Formula; System; Method; Remark; Mean initial-state S 2p binding energy shift of 2 atoms at 4.5 Å from the defect centre, relative to the pristine crystal [eV]; Mean initial-state S 2p binding energy shift of 2 atoms at 5.4 Å from the defect centre, relative to the pristine crystal [eV]
2H-tungsten disulfide; H at an interstitial site, 2H polytype, at the measured lattice, charge -1; r2SCAN; such values missed their lab check, which had only other elements; -0.44; -0.41